Computed values

With r²SCAN+rVV10, we obtain for CuSr$_2$O$_2$Br$_2$ (I4/mmm) a ratio of bulk modulus to shear modulus of 1.39, a speed of longitudinal sound waves of 4.08 km s⁻¹, a shear sound velocity of 2.47 km s⁻¹, a v$_m$ of 2.73 km s⁻¹, a Debye temperature T$_D$ of 303 K and a minimum lattice thermal conductivity of 0.70 W m⁻¹ K⁻¹. With r²SCAN+rVV10, we obtain for BeZnTe$_2$ (Pmn2$_1$) a ratio of bulk modulus to shear modulus of 1.75, a speed of longitudinal sound waves of 4.25 km s⁻¹, a shear sound velocity of 2.42 km s⁻¹, a v$_m$ of 2.69 km s⁻¹, a Debye temperature T$_D$ of 274 K and a minimum lattice thermal conductivity of 0.59 W m⁻¹ K⁻¹. Calculations on Ag3MoO3F3 (R3) with r2SCAN yield a ratio of bulk modulus to shear modulus of 5.65, a speed of longitudinal sound waves of 3.49 km s⁻¹, a shear sound velocity of 1.32 km s⁻¹, a v$_m$ of 1.50 km s⁻¹, a Debye temperature T$_D$ of 185 K and a minimum lattice thermal conductivity of 0.59 W m⁻¹ K⁻¹. With r2SCAN, we obtain for Ca2PdSi (P21/m) (remark: metallic, and in good metals electrons carry most of the heat) a ratio of bulk modulus to shear modulus of 2.49, a speed of longitudinal sound waves of 4.58 km s⁻¹, a shear sound velocity of 2.34 km s⁻¹, a v$_m$ of 2.63 km s⁻¹, a Debye temperature T$_D$ of 268 K and a minimum lattice thermal conductivity of 0.61 W m⁻¹ K⁻¹.